Simulation summary

r2SCAN shifted to the HSE06 gap run on AlAs2Li3 [#72] finished: refractive index at long wavelengths = 2.84, electronic permittivity = 8.06, refractive index at 589 nm = 3.19, birefringence at long wavelengths = 0.163, birefringence at 589 nm = 0.215, onset of direct absorption at 1 per μm = 2.46 eV
r2SCAN+rVV10 run on AgBa4Rh2Zn [#187] finished: electrons per atom (filled shells, Zn 3d) = 10, band centre from the Fermi level (filled shells, Zn 3d) = -7.26 eV
DFT-r2SCAN run on AuNb2Ta6 [#12] finished: electrons per atom (filled shells, Ta 5d) = 4.0, band centre from the Fermi level (filled shells, Ta 5d) = -1.87 eV, electrons per atom (filled shells, Nb 4d) = 4.3, band centre from the Fermi level (filled shells, Nb 4d) = -1.89 eV, electrons per atom (filled shells, Au 5d) = 9.4, band centre from the Fermi level (filled shells, Au 5d) = -5.77 eV
DFT-r2SCAN run on GaPdSn [#216] finished: plasma frequency = 7.63 eV, rms Fermi velocity = 11.6 ×10⁵ m/s, resistivity times mean free path = 10.4 ×10⁻¹⁶ Ω m²